DFT results

compound & space group & case & functional & remark & electron effective mass m* [m0] \\
\hline
rhombohedral BaCaBiBr (barium calcium bismuth bromide) & R$\bar{3}$m & [1$\bar{1}$00] axis strained uniaxially by -1.5% & WC & - & 0.21 \\
MgTiCl6 & P3 & - & HISS & - & 3.87 \\
trigonal MgCd$_2$Zn$_3$S$_6$ (magnesium cadmium zinc sulfide) & P3m1 & under biaxial strain of -1% in the (11$\bar{2}$0) plane & r²SCAN & - & 0.20 \\
tetragonal Li$_2$MgPbS$_4$ (lithium magnesium lead sulfide) & I$\bar{4}$ & - & mBJ & doubtful & 0.77 \\
hexagonal RbSc$_2$TlSe$_4$ (rubidium scandium thallium selenide) & P$\bar{6}$m2 & - & PBEsol & - & 0.75 \\
tetragonal AgCa$_2$AlTe$_4$ (silver calcium aluminum telluride) & I$\bar{4}$2m & - & vdW-DF-cx & - & 0.20 \\
Zn3STe2 & P1 & - & PBEsol & - & 0.09 \\
hexagonal KSnAs (potassium tin arsenide) & P6$_3$mc & under biaxial strain of +2% in the (10$\bar{1}$0) plane & LDA & - & 0.09 \\
rhombohedral InBiSe$_2$ (indium bismuth selenide) & R3m & [1$\bar{1}$00] axis strained uniaxially by +1% & rVV10 & doubtful: the gap is so narrow that the bands may be inverted & 0.13 \\
rhombohedral Al$_6$GaP$_4$As$_3$ & R3m & under biaxial strain of -1.6% in the (0001) plane & r²SCAN & - & 0.33 \\
orthorhombic RbHg$_2$ScTe$_4$ (rubidium mercury scandium telluride) & I222 & - & HSE06 & - & 0.52 \\
rhombohedral CdSnSi$_2$O$_6$ & R$\bar{3}$ & - & rev-vdW-DF2 & - & 1.03 \\
C16H4Cl4N4 & P-1 & +1% biaxial strain in the (001) plane & rVV10 & doubtful & 2.88 \\
C6H18AlCl3N2 & Pnma & +2% uniaxial strain along [100], other dimensions held & r2SCAN+D4 & - & 1.12 \\
monoclinic C$_2$Br$_6$Zn & P2$_1$/c & at p = 2 GPa & HSE06+D3 & - & 0.97 \\
orthorhombic Cd$_3$HgTe$_4$ (cadmium mercury telluride) & Fmm2 & [110] axis strained uniaxially by +1.5% & HSE06 & - & 0.07 \\
stannite Cu2CdSiTe4 & I-42m & - & HSE06 & - & 0.12 \\
C23H12F3NO6S4 & P-1 & at 2 GPa & rVV10 & - & 4.14 \\
Ga2S2Te & I41md & - & r²SCAN & - & 0.43 \\
C6H4N2O4 & P21/c & at 1.5 GPa & HISS & - & 2.03 \\
orthorhombic Cs$_3$AuGe$_4$ (cesium gold germanide) & Pmmn & [010] axis strained uniaxially by -1% & PBEsol & - & 0.90 \\
tetragonal Ag$_4$SF$_2$ & I4/mmm & - & HLE17 & - & 0.46 \\
rhombohedral BaGa$_2$GeO$_6$ & R$\bar{3}$ & - & SCAN+rVV10 & - & 0.37 \\
monoclinic Mo$_3$WO$_{12}$ (molybdenum tungsten oxide) & Cm & under biaxial strain of +1% in the (001) plane & rev-vdW-DF2 & doubtful & 0.96 \\